First-principles data

Crystal; Space group; Functional; Result
Al2Rh2Ru2TiZr; No. 115; HSE06 hybrid DFT; "calculated Eg^dir 0.36 eV; density ρ 8.64 g/cc; E_compound − E_competing phases 11 meV atom⁻¹"
BONH2; No. 11; the Bethe-Salpeter equation (on r²SCAN's bands); "Eb^BSE (lowest singlet exciton) 2.320 eV; exciton singlet–triplet splitting 229.4 meV; lowest bright exciton oscillator strength for optimally polarised light 25.4 per nm³; first bright exciton's total oscillator strength 8.47 per nm³; energy of the first non-dark singlet exciton relative to the lowest singlet 0.000 meV; energy of the first bright exciton relative to the lowest singlet exciton 0.000 meV"
Ti4ZnMg3O12; No. 146; r2SCAN meta-GGA; "shear modulus μ 88 GPa; E-modulus 227 GPa"
HgMgAs8; No. 4; r2SCAN meta-GGA; "shear modulus μ 21 GPa; E-modulus 54 GPa"